DFT results

[DFT (r2SCAN)] amorphous indium gallium oxide with an atomic In:Ga ratio of 1:5, Ga atom (bonded to 5 O at 1.88 to 1.97 Å), defect-free, melt-quenched sample 7 (remark: such values missed their lab check; a learned potential made the glass): ⁷¹Ga C_Q = 19.6 MHz, asymmetry η_Q of the quadrupole coupling tensor = 0.18
[LAK on r²SCAN geometries] Ga₂O₃ in the amorphous state, Ga atom (bonded to 4 O; 3.95 Å from the defect) at an O vacancy holding one H (charge +1; as H on metal; the missing O was bonded to 3 Ga; nearest metals Ga at 1.7 Å, Ga at 1.9 Å, Ga at 2.8 Å, Ga at 2.9 Å and Ga at 3.2 Å) (remark: such values missed their lab check; a learned potential made the glass): ⁷¹Ga C_Q = 17.2 MHz
[DFT (r2SCAN)] amorphous In-Ga oxide (In:Ga = 2:1), Ga atom (bonded to 4 O; 3.45 Å from the defect) at interstitial H (charge -1; as H on metal; nearest metals In at 1.8 Å, In at 1.8 Å, Ga at 3.0 Å, Ga at 3.1 Å and In at 3.3 Å) (remark: such values missed their lab check; a learned potential made the glass; usually not the lowest form at this charge): ⁷¹Ga C_Q = -14.5 MHz, asymmetry η_Q of the quadrupole coupling tensor = 0.64
[HSE06 on r²SCAN geometries] amorphous gallium zinc oxide with an atomic Ga:Zn ratio of 2:1, Ga atom (bonded to 5 O at 1.88 to 1.96 Å), defect-free, melt-quenched sample 8 (remark: such values missed their lab check; a learned potential made the glass): ⁷¹Ga C_Q = -17.0 MHz
[DFT (r2SCAN)] amorphous In-Ga-Zn-O (In:Ga:Zn = 1:4:1), Ga atom (bonded to 4 O; 3.24 Å from the defect) at an O vacancy holding one H (charge -1; as H on metal; the missing O was bonded to 3 Ga; nearest metals Ga at 1.6 Å, Ga at 1.7 Å, Ga at 2.1 Å, Ga at 3.4 Å and Ga at 3.5 Å) (remark: such values missed their lab check; a learned potential made the glass; metals trap two of the electrons, and in HSE06 such forms are almost never as stable as charge +1; the sign means little, as η is near 1): ⁷¹Ga C_Q = 9.8 MHz, asymmetry η_Q of the quadrupole coupling tensor = 0.98
[LAK on r²SCAN geometries] amorphous Ga-Zn oxide (Ga:Zn = 5:1), Ga atom (bonded to 4 O; 1.96 Å from the defect) at an O vacancy (charge +2; the missing O was bonded to 2 Ga and 1 Zn; nearest metals Ga at 2.0 Å, Ga at 2.1 Å, Zn at 2.5 Å, Ga at 3.6 Å and Zn at 3.7 Å) (remark: such values missed their lab check; a learned potential made the glass; the sign means little, as η is near 1): ⁷¹Ga C_Q = -24.3 MHz
[HSE06 on r²SCAN geometries] amorphous indium gallium oxide with an atomic In:Ga ratio of 1:2, Ga atom (bonded to 5 O; 3.60 Å from the defect) at interstitial H (charge -1; as a hydroxyl; nearest metals Ga at 2.4 Å, In at 2.7 Å, Ga at 2.8 Å, Ga at 3.1 Å and Ga at 3.2 Å) (remark: such values missed their lab check; a learned potential made the glass; metals trap two of the electrons, and in HSE06 such forms are almost never as stable as charge +1; includes a lasting rearrangement of the glass): ⁷¹Ga C_Q = 6.8 MHz
[LAK on r²SCAN geometries] amorphous In-Ga-Zn-O (In:Ga:Zn = 2:3:1), Ga atom (bonded to 5 O; 3.81 Å from the defect) at an O vacancy (charge +2; the missing O was bonded to 1 In and 2 Ga; nearest metals Ga at 2.3 Å, Ga at 2.4 Å, In at 2.6 Å, Zn at 2.8 Å and Ga at 3.1 Å) (remark: such values missed their lab check; a learned potential made the glass; includes a lasting rearrangement of the glass): ⁷¹Ga C_Q = -9.2 MHz
[LAK on r²SCAN geometries] amorphous gallium zinc oxide with an atomic Ga:Zn ratio of 1:1, Ga atom (bonded to 4 O; 3.70 Å from the defect) at an O vacancy (charge +2; the missing O was bonded to 1 Ga and 3 Zn; nearest metals Ga at 2.2 Å, Zn at 2.7 Å, Zn at 2.8 Å, Zn at 2.8 Å and Zn at 3.1 Å) (remark: such values missed their lab check; a learned potential made the glass; includes a lasting rearrangement of the glass): ⁷¹Ga C_Q = -14.5 MHz
[HSE06 on r²SCAN geometries] amorphous gallium zinc oxide with an atomic Ga:Zn ratio of 1:2, Ga atom (neighbours O at 1.83, 1.84, 2.00 and 2.18 Å; H at 1.63 Å; nearest metal Ga at 2.93 Å; 1.63 Å from the defect) at an O vacancy holding two H (charge 0; as two H on metals; the missing O was bonded to 2 Ga and 1 Zn; nearest metals Zn at 1.7 Å, Ga at 2.3 Å, Ga at 2.3 Å, Zn at 3.4 Å and Ga at 3.4 Å) (remark: such values missed their lab check; a learned potential made the glass): ⁷¹Ga C_Q = 20.6 MHz, asymmetry η_Q of the quadrupole coupling tensor = 0.84